First-principles data

| crystal | symmetry | system | functional | remark | calculated smallest direct gap [eV] |
|---|---|---|---|---|---|
| trigonal Cu2Mg2Ba3P4 | P-3m1, no. 164 | - | HSE12s | - | 1.396 |
| hexagonal SrHOI | P63mc, no. 186 | under 3 GPa | PBEsol | - | 3.755 |
| Pb2Cd2S3Te | Cm | +0.8% uniaxial strain along [010] | LDA | doubtful: it relaxed to a cell whose proportions differ from the given one's by over 8% | 0.614 |
| rhombohedral CsClF6 | R-3, no. 148 | (0001) biaxial strain, ε = -0.8% | optB88-vdW | - | 3.237 |